Q: What does TM give for Au substituting for Hg (site 2 of 2) in CdHgTe2 (P3m1) (1 in 8) (remark: doubtful)?
A: The total spin magnetic moment of the cell is 0.379 Bohr magnetons and the max. atomic spin moment m_s is 0.045 Bohr magnetons.

Task: estimate the r²SCAN+D3(BJ)-ATM result for an antimony dopant on a germanium site in tetragonal GeLi2MgS4 (I-4) (1/5 substitution).
Answer: total spin magnetic moment of the cell 1 Bohr magnetons and max. atomic spin moment m_s 0.151 Bohr magnetons

Q: What does PBEsol+SOC give for a neutral Al vacancy in HAlSO5 (C2/c) (32-atom cell)?
A: The total spin magnetic moment of the cell is 2.999 Bohr magnetons, the max. atomic spin moment m_s is 0.557 Bohr magnetons and the largest magnitude of the atomic orbital moment μ_L is 0.002 Bohr magnetons.

Q: What does PBEsol give for Ni substituting for Co (site 1 of 3) in IrCo5Al6 (C2/m) (1 in 15) (remark: doubtful)?
A: The total spin magnetic moment of the cell is 0.850 Bohr magnetons.

Q: What does PBEsol give for a manganese dopant on an iron site in tetragonal FeIr7 (I4/mmm) (1/4 substitution) (remark: doubtful)?
A: The total spin magnetic moment of the cell is 0.308 Bohr magnetons.

Q: What does PBEsol give for a sulfur dopant on an antimony site in monoclinic Rb2Sb2Sn (C2/c) (1/12 substitution)?
A: The total spin magnetic moment of the cell is 0.986 Bohr magnetons and the max. atomic spin moment m_s is 0.100 Bohr magnetons.

Task: estimate the r2SCAN result for a neutral mercury vacancy in tetragonal CdGeHgSe4 (I-4) (35 atoms per supercell).
Answer: total spin magnetic moment of the cell 2 Bohr magnetons and max. atomic spin moment m_s 0.284 Bohr magnetons

Q: What does r²SCAN+D3(BJ) give for a sulfur dopant on an iodine site in monoclinic H4I2MgO2 (C2/m) (1/6 substitution)?
A: The total spin magnetic moment of the cell is 1 Bohr magnetons and the max. atomic spin moment m_s is 0.707 Bohr magnetons.